Computed values

We ran r2SCAN on triclinic La5YP2S4 (P1) and found that its V/N is 26 Å^3/atom.
We ran HSE06 on the neutral Ag_Rh defect (site 2 of 3) in tetragonal Sr2Rh4AgSn3 (P-4m2) (30-atom simulation cell, with respect to the elemental phases) (remark: doubtful: it includes the strain energy of another functional's geometry) and found that its energy of formation is 1.6 eV.